DFT results

Pt3Ni7 (Pmm2) | PET-OMat-S (machine-learned potential) (remark: without LO-TO splitting) | highest Γ-point phonon frequency 259 1/cm
KHg2AlS4 (I222, #23) | PET-OMAD-S (machine-learned potential) (remark: without LO-TO splitting) | highest Γ-point phonon frequency 425 1/cm